Calculated properties

[RPBE on rescaled rev-vdW-DF2 geometries] Al in place of one Si atom 5.1 Å below the Si/Ti-terminated Ti5Si3(0001) surface (remark: the same calculation in rev-vdW-DF2 missed its lab check on pure metals): formation energy of substitutional Al on the Si site (referenced to the elemental solids) = 1.27 eV
[HSE06 on r²SCAN geometries] amorphous phase of InGaZnO4 (3 K/ps quench), O atom (bonded to 2 In, 1 Ga and 1 Zn; 3.12 Å from the defect) at an O vacancy holding one H (charge +1; as H on metal; the missing O was bonded to 2 In and 1 Ga; nearest metals Ga at 1.9 Å, In at 2.0 Å, In at 2.4 Å, Ga at 3.3 Å and Zn at 3.4 Å) (remark: such values missed their lab check; a learned potential made the glass): ¹⁷O quadrupolar coupling constant C_Q = 2.17 MHz
[LAK on r²SCAN geometries] amorphous oxide with a metal composition of In:Ga:Zn = 3:2:1, O atom (neighbours Ga at 1.82 Å (which has 4 O), Zn at 2.05 Å (4 O), Zn at 2.12 Å (5 O), In at 2.18 Å (5 O); 2.57 Å from the defect) at an O vacancy (charge 0; the missing O was bonded to 2 In and 1 Ga; nearest metals In at 1.7 Å, In at 1.8 Å, Ga at 2.4 Å, In at 3.0 Å and Ga at 3.4 Å) (remark: such values missed their lab check; a learned potential made the glass; the sign means little, as η is near 1): ¹⁷O quadrupolar coupling constant C_Q = -2.34 MHz, η_Q = 0.92
[rev-vdW-DF2//r²SCAN+rVV10] chlorine-terminated m-HfO2(-111) with a Cl surface density of 9.2 nm⁻², ligand transfer Cl* + BBr3 → Br* + BClBr2, which hands Br to a top Hf atom (originally bonded to 4 O and 3 Cl), 1.31 nm² supercell (remark: r2SCAN+rVV10 missed its lab check on barriers; a lower path may exist; includes the strain of a crowded layer): E(TS) − E(adsorbed state) = 1.45 eV, apparent activation barrier relative to the separated reactants = 1.12 eV, highest overall barrier between any state and a later state, with the desorption step counted = 1.45 eV
[DFT (r2SCAN)] bcc Mo Σ3 (112)[1-10] symmetric tilt grain boundary containing C solute, areal solute density 1/0.73 nm⁻² (remark: not checked against measurements): E(solute at its most stable site on either fracture surface) − E(solute on an interstitial site in bulk Mo) = -1.59 eV
[rev-vdW-DF2 on r²SCAN+rVV10 geometries] FSG (SiOF) with 7 at.% F (modeled as Si36F8O68), reaction Si-F + HCl → Si-Cl + HF of one molecule with one Si-F bond, one site selected as typical, initial bond length 1.57 Å, attacked Si linked to 1 F and 3 O, leaving-group F to 1 Si (remark: not checked against measurements; the glass is a bond-switching model): pre-reactive complex energy relative to the separated reactants (free molecule and empty glass) = -0.37 eV
[RPBE//r²SCAN+rVV10] SiO2 (amorphous, OH surface density 4.1/nm²), etch step (*O)2Si(OH)2 + H2O(g) → (*O)Si(OH)3 + *OH (H2O breaking the Si-O back bond, with a neighbouring group of the surface as the proton's relay; once the site has reacted with 1 H2O), Si site with initial Si-O bond lengths of 1.61, 1.63, 1.63 and 1.63 Å, cleavage of the 1.63 Å bond, 1.45 nm² surface cell (remark: not checked against measurements; one patch of a glass that a learned potential made; one site of one small amorphous model; the surface is metastable, as it has a lower form): pre-reaction adsorption energy (negative = favorable) = -0.28 eV, E_rxn (product minus isolated reactants) = -0.06 eV
[collision-limit rate theory on ωB97M-V//ωB97X-D3(BJ)] gas-phase reaction between SiH2(CH3)2 and atomic Br yielding SiH(CH3)2 and HBr by abstraction (remark: no saddle was found, and the real rate may be far lower): log10 of an upper bound on the fraction of collisions that lead to reaction at 100 °C in the high-pressure limit = -3.4, log10 of an upper bound on the fraction of collisions that lead to reaction at 200 °C in the high-pressure limit = -2.3, log10 of an upper bound on the fraction of collisions that lead to reaction at 300 °C in the high-pressure limit = -1.6, log10 of an upper bound on the fraction of collisions that lead to reaction at 400 °C in the high-pressure limit = -1.1